Calculated properties

| Formula | Symmetry | System | Functional | Remark | Result |
|---|---|---|---|---|---|
| KSnP | R3m | - | r2SCAN meta-GGA | - | cell parameter a 3.994 angstrom; lattice parameter c 19.32 angstrom; density ρ 3.524 g/cc; average nearest-neighbour interatomic distance 2.830 angstrom |
| ordered Cd₀.₅Zn₀.₅Sn₀.₅Ge₀.₅O₂ | Pm | +4.5% shear strain between [010] and [001] | HSE06 hybrid DFT | - | calculated minimum direct energy gap 2.127 eV; strain-induced change in total energy 1.595 meV/atom; τ_shear 0.762 GPa |
| NbZr₃C₂N₂ | P6̄m2 | - | DFT (PBEsol) | - | wavenumber of the lowest-lying optical phonon at the Brillouin zone centre (negative if imaginary) 121.0 cm-1; phonon contribution to the basal-plane electrical resistivity at 300 K 36.68 μΩ·cm; 300 K lattice-scattering resistivity along c 36.34 μΩ·cm; total EPC strength λ 0.609; electronic mean free path ℓ at 300 K 5.308 nm |
| GaPt₂Si | P4/mmm | - | DFT (PBEsol) | - | bulk modulus B0 184 GPa |
| ordered Sc₀.₇₅In₀.₂₅N | I4/mmm | +2% uniaxial strain along [001] | r²SCAN0 | - | calculated band gap 2.5 eV |
| ordered In₀.₈Al₀.₂P₀.₈Sb₀.₂ | Imm2 | +0.75% uniaxial strain along [010] | HSE06 hybrid DFT | - | calculated band gap 1.0 eV |
| Cu₃Ir₂Pt | P6̄m2 | +0.75% biaxial strain in the (0001) plane | HSE03 | - | volume per atom 14 A^3/atom |
| InLuLiCa | F4̄3m | - | HSE06 hybrid DFT | - | volume per atom 26 A^3/atom |
| RuPtW₂ | Amm2 | - | r2SCAN meta-GGA | - | heat of formation 0.0 eV per atom |
| Zn₂AgSrSi₂ | P3̄m1 | - | HSE06 hybrid DFT | without LO-TO splitting | ω_max(Γ) 269 cm-1 |
| Ba3GaO5 | I4/mcm | - | rev-vdW-DF2 | - | calculated band gap 0.0 eV |
| L10 IrMn | P4/mmm | +1.5% uniaxial strain along [001] | HSE06 hybrid DFT | - | calculated band gap 0.0 eV |
| GaAl6P4As3 | R3m | -2% biaxial strain in the (11-20) plane | HSE06 hybrid DFT | - | calculated band gap 1.7 eV |
| ScYLi₂Se₄ | P2/m | - | r2SCAN meta-GGA | - | cell parameter a 6.839 angstrom; cell length b 3.963 angstrom; lattice parameter c 6.865 angstrom; density ρ 4.389 g/cc; average nearest-neighbour interatomic distance 2.768 angstrom; cell angle beta (conventional cell) 109.5 ° |
| TaW₂TiSi₄ | Pmm2 | - | DFT (PBEsol) | - | bulk modulus B0 198 GPa |
| PbK₂GeBr₆ | R3 | - | DFT-LDA | doubtful: it relaxed to a cell whose proportions differ from the given one's by over 8% | calculated minimum direct energy gap 1.756 eV |